Simulation summary

Within ωB97X-D3(BJ), the gas-phase ligand-exchange reaction TiH2I2 + AlH3 → TiH3I + AlH2I is found to have a Ti-H distance (new bond in the first product) of 1.68 Å, a Ti-H Mayer bond order (new bond in the first product) of 0.97, a Hirshfeld charge on the Ti in the first product of 0.46 e, a Al-I distance (new bond in the second product) of 2.45 Å, a Al-I Mayer bond order (new bond in the second product) of 1.20 and a Hirshfeld charge on the Al in the second product of 0.46 e.